* Ti5In (Amm2), (010) surface, 8.8 Å film: HSE (remark: doubtful: it includes the strain energy of another functional's geometry) surface energy γ 1.84 J/m^2
* hexagonal ScAuIn (P-6m2), (11-20) slab, 9.3 Å slab: r²SCAN surface energy γ 1.23 J/m^2